Computed values

[r2SCAN+rVV10] clean GaAs(110), strained by −1.5% in its plane, reaction PH3(g) → PH2* + H* (dissociative adsorption; PH2 goes to the Ga atom and H to the As atom) at two bonded surface atoms (bare Ga and bare As), 1.31 nm² cell: Bader charge of the reacting As atom at the transition state = -0.61 e, Bader charge of the reacting Ga atom at the transition state = 0.76 e, Bader charge of the reacting P atom at the transition state = 0.81 e, Bader charge of the reacting H atom at the transition state = 0.02 e